First-principles data

Crystal  Space group  Case  Method  E_surf [J/m2]  measured
intermetallic FePd3Pt4  No. 139  (1 0 1) slab, a half-occupied layer of Fe termination above Pt  r2SCAN  2.13  -
LaNiGa2  Cmmm  (001) surface, ending in half a plane of La2Ga over Ni2Ga3  r2SCAN  1.24  -
gamma-Y2Si2O7  -  (0 1 0) slab, O termination above O and Y  r2SCAN  1.20  -
α′-Ag3In  Pm-3m  (100) surface, ending in half a plane of AgIn over 2 Ag  r2SCAN  1.00  -
intermetallic La5Sn3  No. 140  (1 0 0) slab, La termination above Sn  r2SCAN  0.87  -
A15 Zr3Au  Pm-3n  (100) surface, ending in half a plane of Zr over Zr2Au  r2SCAN  1.87  -
hcp Fe  -  (0001) slab, Fe termination above Fe  r2SCAN  2.32  Fe (phase not stated): mean surface energy 2.1 J/m² (generally measured just below melting point)
intermetallic MoSn2  No. 180  (10-11) slab, Sn termination above Sn and MoSn  r2SCAN  1.11  -
kononovite (NaMg(SO4)F)  -  (1 1 0) slab, O termination above NaSO  r2SCAN  0.59  -
La3Ni2B2N3  I4/mmm  (110) surface, ending in half a plane of Ni over La3B2N3  r2SCAN  1.07  -
Ti5N2 (titanium nitride)  No. 15  (3 0 1) slab, Ti termination above Ti3N2  r2SCAN  2.62  -
Ca3As2 (calcium arsenide)  No. 164  (10-11) slab, Ca termination above As  r2SCAN+rVV10  0.67  -
Sr2CaIrO6 (strontium calcium iridium oxide)  No. 14  (1 0 -1) slab, O termination above O  r2SCAN  1.27  -
monoclinic Y2WO6  -  (1 0 0) slab, a half-occupied layer of YO2 termination above O  r2SCAN  1.30  -
L12 HfAl3  -  (1 1 0) slab, a half-occupied layer of Al termination above HfAl  r2SCAN  1.54  -
ZnWO4  C2/c  (010) surface, ending in 2 O over Zn  r2SCAN+rVV10  0.23  -
Al4SbAs3  P-43m  (210) surface, ending in half a plane of SbAs over Al  r2SCAN+rVV10  1.29  -
Ca3Si2As4  P21/c  (141) surface, ending in 3 Si over Si  r2SCAN  0.63  -
PNF2  No. 36  (1 0 0) slab, F termination above PN  r2SCAN+rVV10  0.11  -
Ba8Al10O5(BO3)12  No. 2  (1 0 1) slab, 2 Al (out of Al2O3B3) termination above 2 O (out of O3B), 2 O, OB (out of O3B), O3B3 (out of Al2O3B3) and O  r2SCAN  0.83  -
Ga2SnSe4 (gallium tin selenide)  No. 66  (0 1 1) slab, 2 Se termination above Ga  r2SCAN+rVV10  0.28  -
CsNiBr3 (cesium nickel bromide)  No. 194  (10-11) slab, 0.5 Br (out of 2 Br) termination above a half-occupied layer of Ni, 1.5 Br (out of 2 Br) and CsBr  r2SCAN+U+rVV10  0.34  -
Cu4Ge (copper germanide)  No. 87  (1 1 0) slab, a half-occupied layer of Ge termination above Cu  r2SCAN  1.31  -
orthorhombic YInO3  -  (0 0 1) slab, 2 O termination above O  r2SCAN  1.48  -
Al2CS  No. 122  (1 1 0) slab, Al termination above CS  r2SCAN  1.63  -
Li3NbO4 (lithium niobium oxide)  No. 217  (1 0 0) slab, Li3O3 termination above NbO  r2SCAN  0.70  -
Sc2CoSi2 (scandium cobalt silicide)  No. 12  (2 0 -1) slab, Sc termination above ScSi  r2SCAN  1.33  -
K3NS2O6·H2O  No. 2  (0 0 1) slab, H termination above KO  r2SCAN  0.25  -
intermetallic Er2Mg2Ru  No. 139  (1 0 3) slab, a half-occupied layer of Ru termination above Er  r2SCAN  1.25  -
Na2CN2  C2/m  (001) surface, ending in Na over N  r2SCAN  0.41  -
Eu2Ge (europium germanide)  No. 62  (1 0 0) slab, Eu termination above Eu  r2SCAN  0.80  -
delafossite CoPdO2  R-3m  (01-12) surface, ending in O over CoPd  r2SCAN+U  1.49  -